Computed values

[Boltzmann equation in r2SCAN] FeSi-type OsSi [P2₁3, #198]: off-diagonal fraction κOD/κL at 300 K (BTE, r2SCAN) = 0.46 %, r2SCAN Boltzmann-transport lattice thermal conductivity anisotropy (highest/lowest direction) at 300 K = 1.00, smallest eigenvalue of the κL tensor at 300 K (r2SCAN-BTE) = 18.01 W/m·K, mean ratio of phonon line width to phonon frequency at 300 K (DFT-BTE, r2SCAN) = 0.48 %, lattice thermal conductivity (κxx + κyy + κzz)/3 at 300 K in r2SCAN = 18.01 W/m·K
[Boltzmann equation in r2SCAN+rVV10] CuGa3As2Te2 [P-4m2]: off-diagonal fraction κOD/κL at 300 K (BTE, r2SCAN) = 0.48 %, r2SCAN Boltzmann-transport lattice thermal conductivity anisotropy (highest/lowest direction) at 300 K = 1.58, smallest eigenvalue of the κL tensor at 300 K (r2SCAN-BTE) = 9.88 W/m·K, mean phonon Γ/ω (r2SCAN+vdW, 300 K) = 0.7 %, isotropic average of the lattice thermal conductivity tensor at 300 K (Boltzmann transport, r2SCAN meta-GGA) = 13.74 W/m·K
[Boltzmann equation in r2SCAN] MgB4 [Pnma]: off-diagonal fraction κOD/κL at 300 K (BTE, r2SCAN) = 3.96 %, r2SCAN anisotropy ratio (max/min) of the lattice thermal conductivity κL at 300 K = 1.4, lattice thermal conductivity along the least conductive direction at 300 K (r2SCAN) = 12.25 W/m·K, mean relative phonon linewidth at 300 K (r2SCAN) = 1.1 %, isotropic average of the lattice thermal conductivity tensor at 300 K (Boltzmann transport, r2SCAN meta-GGA) = 14.08 W/m·K
[Boltzmann equation in r2SCAN] La6IrO12 [R-3]: off-diagonal fraction κOD/κL at 300 K (BTE, r2SCAN) = 9.00 %, mean ratio of phonon line width to phonon frequency at 300 K (DFT-BTE, r2SCAN) = 2.50 %
[Boltzmann equation in r2SCAN] ZrTiInN [P-3m1]: off-diagonal fraction κOD/κL at 300 K (BTE, r2SCAN) = 0.56 %, mean relative phonon linewidth at 300 K (r2SCAN) = 0.6 %
[Boltzmann equation in r2SCAN+rVV10] Ge₅Te₆ [R3̄m, #166]: off-diagonal fraction κOD/κL at 300 K (BTE, r2SCAN) = 16.96 %, mean phonon Γ/ω (r2SCAN+vdW, 300 K) = 2.4 %
[Boltzmann equation in r2SCAN+rVV10] orthorhombic GeS [Pnma, #62]: off-diagonal fraction κOD/κL at 300 K (BTE, r2SCAN) = 3.00 %, κL,max/κL,min (r2SCAN+vdW, 300 K) = 5.79, smallest eigenvalue of the κL tensor at 300 K (r2SCAN-BTE) = 1.90 W/m·K, mean phonon Γ/ω (r2SCAN+vdW, 300 K) = 1.2 %, isotropic average of the lattice thermal conductivity tensor at 300 K (Boltzmann transport, r2SCAN meta-GGA) = 5.73 W/m·K; vs experiment: thermal conductivity 2 W/(m K) (single crystal, 298 K, approximate)
[Boltzmann equation in r2SCAN] BaInGeH [P3m1, #156]: off-diagonal fraction κOD/κL at 300 K (BTE, r2SCAN) = 1.35 %, r2SCAN Boltzmann-transport lattice thermal conductivity anisotropy (highest/lowest direction) at 300 K = 1.31, smallest eigenvalue of the κL tensor at 300 K (r2SCAN-BTE) = 3.85 W/m·K, mean ratio of phonon line width to phonon frequency at 300 K (DFT-BTE, r2SCAN) = 1.30 %, isotropic average of the lattice thermal conductivity tensor at 300 K (Boltzmann transport, r2SCAN meta-GGA) = 4.65 W/m·K